Simulation summary

gaseous Ti2(iPr-amd)2Cl6 in the saturated vapor over solid Ti2(iPr-amd)2Cl6, molecular crystal, space group P21/c, 2 formula units per primitive cell; r²SCAN-D4//rev-vdW-DF2 (remark: the same calculation in rev-vdW-DF2 missed its lab check on differences between like compounds; melting and decomposition are ignored; this method overstates metal-organics' vapor pressures, on average over tenfold); molar fraction at a saturation vapour pressure of 1 Torr: 6.6e-09